| formula | case | theory | remark | total energy difference, heaped or upright configuration minus flat-lying configuration [eV] |
|---|---|---|---|---|
| cluster of 6 Sb atoms on the bare MgO(100) surface | adsorption only, no surface reaction | HSE06+D3(BJ)//r2SCAN+rVV10 | the same calculation in r2SCAN+rVV10 missed its lab check; the flat form isn't level | -1.77 |
| monolayer MoSe₂ with an adsorbed Ag_4 cluster | adsorption only, no surface reaction | HSE06+D3(BJ)//r2SCAN+rVV10 | the same calculation in r2SCAN+rVV10 missed its lab check | -0.09 |
| Mn_5 on clean Si(100)-p(2×2) with buckled dimers | adsorption only, no surface reaction | r2SCAN+rVV10 | this method missed its lab check; an atom lies within the surface; may include a change of the surface itself; the flat form isn't level | 1.10 |
| cluster of 5 Co atoms on the bare RuAl(110) surface | adsorption only, no surface reaction | r2SCAN+rVV10 | this method missed its lab check; the program warned about an electronic state; the slab's magnetism may be an artefact | 1.03 |
| cluster of 6 Zn atoms on a single layer of 1T-PtSe₂ | adsorption only, no surface reaction | PBEsol | the same calculation in r2SCAN+rVV10 missed its lab check; a larger cell may hold a lower, longer shape; the flat form isn't level | 0.29 |
| a 5-atom Au cluster on bare InP(110) | unreacted with the surface | PBEsol | the same calculation in r2SCAN+rVV10 missed its lab check; may include a change of the surface itself; rests on an intact structure that is metastable against reacting with the surface; the flat form isn't level | 0.67 |
| In_5 on hydroxylated monoclinic HfO₂(1̄11), terminal OH density 2.3 nm⁻², bridging OH density 2.3 nm⁻² | adsorption only, no surface reaction | rev-vdW-DF2 | the same calculation in r2SCAN+rVV10 missed its lab check; the flat form isn't level | -0.21 |
| a 5-atom Sn cluster on monolayer MoTe2 | unreacted with the surface | rev-vdW-DF2 | the same calculation in r2SCAN+rVV10 missed its lab check | -0.66 |
| Mg_3/β-Si₃N₄(101̄0), NH₂ density 4.5 nm⁻², NH density 4.5 nm⁻² | adsorption only, no surface reaction | rev-vdW-DF2 | the same calculation in r2SCAN+rVV10 missed its lab check; the flat form isn't level | 0.17 |
| cluster of 5 In atoms on the bare TiC(100) surface | adsorption only, no surface reaction | RPBE | the same calculation in r2SCAN+rVV10 missed its lab check; a larger cell may hold a lower, longer shape | 0.32 |
| 4-atom Pd cluster on the Ir(111) surface | adsorption only, no surface reaction | r2SCAN+rVV10 | this method missed its lab check | 1.57 |
| cluster of 3 Mn atoms on a single layer of 1T-HfS₂ | adsorption only, no surface reaction | r2SCAN+rVV10 | this method missed its lab check; its magnetic state differs between methods; the flat form isn't level | 0.05 |